Computed values

[r²SCAN] monoclinic HfO2, N_i, charge -1, at a 3-fold site of O, C1 symmetry (remark: the structure may be metastable in r2SCAN): length of the defect's N-O bond = 1.505 Å, total spin magnetic moment = 0 Bohr magnetons
[r²SCAN] Σ65 (740)[001] symmetric tilt grain boundary in diamond-cubic Si (remark: from thin grains and few k-points, so it can be tenths of an eV off): highest occupied level vs. bulk VBM = 0.00 eV, lowest unoccupied level relative to the bulk conduction band minimum = 0.08 eV
[transition-state theory on optB88-vdW//r2SCAN+rVV10] clean TiN (100) facet, reaction Hthd → C11H19O2* + H* (by C-H scission, with the H going to the surface's N; Hthd = 2,2,6,6-tetramethyl-3,5-heptanedione (enol)), 1.78 nm² cell, gas at 10 Pa (remark: r2SCAN+rVV10 missed its lab check on sticking probabilities; with estimated vibrations): log10 k_fwd (k_fwd in s⁻¹, adsorbed reactant) at 250 °C = -4.7
[r2SCAN on r2SCAN+rVV10 geometries] O(2×1)/Mo(110) with threefold-hollow adsorption at θ_O = 0.5, Al atom (in C4H10Al; bonded to 2 C, and to 2 O of the surface) of reacted AlEt3 (split into C4H10Al (on O) and C2H5 (on Mo)), coverage 0.89 per nm² (remark: other products may be lower): net Bader charge of the aluminum atom in the ground state = 2.34 e, Bader atomic charge q(Al) in the core-hole final state, hole charge counted = 2.50 e, change in adsorbate Bader electron population from the ground state to the core-hole state (overestimates electron transfer) = 0.46
[HSE06] substrate-free 1L 2H-WSe2 with one Sn adatom (remark: such sites, shapes and spins missed their lab check): total magnetic moment (spin only) in charge state +2 = 0.0 Bohr magnetons, d_min(Sn–Se) in charge state +2 = 2.73 Å, vertical distance of Sn above the outermost atomic plane, charge +2 = 1.86 Å, Bader charge on Sn (q = +2) = 1.08 e, total magnetic moment (spin only) in charge state +1 = 1 Bohr magnetons, d_min(Sn–Se) in charge state +1 = 2.81 Å
[scalar-relativistic r2SCAN] an isolated pair of neutral Fe and In atoms, lowest electronic state found, the interaction energy over the bare nuclei's repulsion (remark: not checked against measurements): screening function φ(2.2 Å) = -0.000126, screening function φ(2.4 Å) = -0.000213
[harmonic transition-state theory on optB88-vdW//rev-vdW-DF2] the reaction CHCHO* → HCO* + CH* on Cu(111) (remark: the same calculation in rev-vdW-DF2 missed its lab check on barriers): log10(k_1/s⁻¹), forward step, T = 200 °C = -6.6, log10(k_1/s⁻¹), forward step, T = 300 °C = -3.2, log10(k_1/s⁻¹), forward step, T = 400 °C = -0.8, log10 of the reverse rate constant in s⁻¹ at 300 °C, per site at unit coverages = 11.2
[RPBE] Co at the Mo(001)/TiN(001) coincidence interface, one solute atom per 0.79 nm², matched at 8:9 surface cells, rotated by 45°, TiN strained by -0.7% and -0.7% (remark: not checked against measurements; an idealized interface, with no sites tried inside the TiN): impurity segregation energy from substitutional solution in bulk molybdenum, energetically most favourable site (negative if bound) = -2.26 eV
[HSE06] 4H-SiC, Co_Si, on the hexagonal site of Si, net spin 4 μB at charge -1 and 3 μB at charge -2 (remark: the spin is unsure; such values missed their lab check): emission FWHM at 0 K for electron capture in charge state -1 = 0.36 eV, emission FWHM at 0 K for hole capture in charge state -2 = 0.37 eV
[r2SCAN+rVV10] one Au atom on free-standing single-layer trigonal-prismatic (1H) MoS2 with one top-face S vacancy, at 4% biaxial tensile strain, where it lands from above (remark: this method missed its lab check): z coordinate relative to the sheet's mid-plane = 1.79 Å
[LC-ωPBE-D3(BJ)/SMD//B3LYP-D4 with no outer waters] the aqueous equilibrium [Al(C3H2O4)(H2O)4]⁺ + C3H2O4²⁻ ⇌ [Al(C3H2O4)2(H2O)2]⁻ + 2 H2O, ligand, in any protonation state: malonate (remark: the same calculation in ωB97M-V/SMD missed its lab check; the method's mean absolute error on like measurements is 8.8 log units): binding constant expressed as log10 K at 25 °C = 20.1
[HSE06//r2SCAN+rVV10] α-Al2O3(0001) following HF adsorption on the bare surface to θ = 5.1 nm⁻², 1.37 nm² cell (remark: a rebuilt layer, which a real surface needn't reach): valence band maximum of the slab relative to vacuum = -9.06 eV, conduction band minimum of the slab relative to vacuum = -2.99 eV
[ωB97M-V//ωB97X-D3(BJ)] gas-phase dissociation RuMeF2⁺ → RuF2 + CH3⁺ (remark: not checked against measurements; a ground state's spin is unsure): 0 K dissociation energy = 1.95 eV
[r2SCAN+rVV10] organosilicate glass (SiCOH) with one methyl group to three Si (modelled as Si30C10O55H30), one triplet O2 molecule, at one cell's lowest site, centred 2.65 Å from the nearest atom of the undisturbed glass, closest contact O to H 2.66 Å (remark: not checked against measurements; the glass is a bond-switching model; the search can miss sites where the gas takes an electron or reacts): gas insertion energy E_ins (w.r.t. the free gas, negative for binding) = -0.25 eV, ΔZPE of dissolution = 0.02 eV
[r²SCAN] amorphous In2O3, O atom (bonded to 4 In; 3.67 Å from the defect) at interstitial H (charge -1; as a hydroxyl; nearest metals In at 2.7 Å, In at 2.9 Å, In at 2.9 Å, In at 3.0 Å and In at 3.2 Å) (remark: such values missed their lab check; a learned potential made the glass; the structure isn't a minimum in HSE06; it may ionize in a larger cell; metals trap two of the electrons, and in HSE06 such forms are almost never as stable as charge +1; includes a lasting rearrangement of the glass): electric quadrupole coupling constant C_Q of the O-17 nucleus = -1.72 MHz, electric-field-gradient (EFG) asymmetry η = 0.85
[LDA on r2SCAN+rVV10 geometries] N in place of O at the 180° domain wall on (010) in polar orthorhombic (Pca21) Hf0.5Zr0.5O2, with the tetragonal pattern kept and the polar layers in register, cations ordered in planes that alternate along c, at -2% biaxial strain across the polar axis, charge -1, defect at (0.25, 0.75, 0.25) of the non-polar parent's cell, 3-fold O site, one defect per 53 Å² of wall (remark: not checked against measurements; the periodic cell distorts the wall's potential step; a lower state, in which the wall leaves or distant rows reverse, isn't counted; uncorrected for its images' field, which can attract the wall): energy of attraction between the defect and the domain wall (negative if they repel) = 0.424 eV
[rev-vdW-DF2] one F-for-Si substitution 1.5 Å deep in IrSi(011) with Si termination, axes b < a < c (remark: this method missed its lab check on pure metals; metastable, as a structure with a displaced host atom lies over 1 eV lower): substitution energy ΔE_sub (F source: HF gas minus 0.5 H2, Si sink: solid Si) = 4.20 eV, segregation energy relative to the equivalent site 4.5 Å below the surface (negative if this site is favored) = -0.18 eV
[LAK + defect scattering theory] CoSi2 [Fm-3m], Fe_i (remark: not checked against measurements): residual resistivity per atomic percent in the dilute limit = 6.32 μΩ cm per at.%
[transition-state theory on r2SCAN+rVV10] bare Ru(0001), reaction Hf(NMe2)4 → Hf(NMe2)3* + NMe2* (Hf(NMe2)4 = tetrakis(dimethylamido)hafnium) at a full inhibitor layer of hexanethiol (bound by HexSH → C6H13S* + ½ H2; 5.7 per nm²), 1.57 nm² cell, gas at 10 Pa (remark: not checked against measurements; from a constrained structure, not a true saddle; the inhibitors move aside, over an unknown barrier; with estimated vibrations): log10 of the pre-exponential factor for the reaction from the adsorbed state in s⁻¹ at 250 °C = 8.6, log10 k_fwd (k_fwd in s⁻¹, adsorbed reactant) at 250 °C = -69.0
[LAK on r2SCAN geometries] low-density amorphous InGaZnO4 (5.24 g/cm³), O atom (bonded to 2 Ga and 1 Zn at 1.85 to 1.92 Å), defect-free, quenched sample 7 (remark: such values missed their lab check; a learned potential made the glass): electric quadrupole coupling constant C_Q of the O-17 nucleus = 4.32 MHz
[PBEsol + transition-state theory with r2SCAN vibrations] LaSi2 [I41/amd], Si_i (remark: the same calculation in r2SCAN missed its lab check on diffusion in compounds; a lower path may exist): lg D of the migrating defect in the [001] direction (c axis), D in cm² s⁻¹, 300 °C = -10.0
[RPBE//rev-vdW-DF2] reaction Ta((CH3)3CN)(N(CH3)2)3* → Ta((CH3)3CN)(CH3NCH2)(N(CH3)2)2* + H* on Si-terminated TaSi2(10-12): transition-state energy referenced to the vapor-phase reactant = 1.86 eV
[PBE0-D3(BJ)/SMD//B3LYP-D4] the aqueous cleavage of the Si-Si bond of Si(SiH3)2F-SiH3 (a cluster model of silicon) by water, 3 further explicit waters, in pure water, associative path (remark: this method missed its lab check): Δ‡G at 25 °C (greatest increase from the reactants or any preceding local minimum) = 100.8 kJ/mol, lg(k/s⁻¹) per bond from Eyring theory in pure H2O at 25 °C = -4.9
[r2SCAN-D4/SMD//B3LYP-D4] the aqueous cleavage of the Ga-As bond of Ga(OH)2(H2O)-AsH2 (a cluster model of GaAs) by acid hydrolysis with H3O⁺, 2 further explicit waters, etchant at 1 mol/L, hydrolysis (remark: this method missed its lab check; the metal has fewer neighbors than in many solids, so may react far more easily than its film; the metal may hold too few waters; ωB97M-V's barriers on metals are below measured ones): Δ‡G at 25 °C (greatest increase from the reactants or any preceding local minimum) = 59.8 kJ/mol, log10 of the Eyring rate constant per bond (s⁻¹) at 25 °C and 1 M etchant = 2.3